With DFT (PBE), we obtain for Cs4WTeO6 (P3) (+2.25% shear strain between [1-100] and [11-20]) (remark: doubtful) a conduction-band effective mass of 3.33 m₀.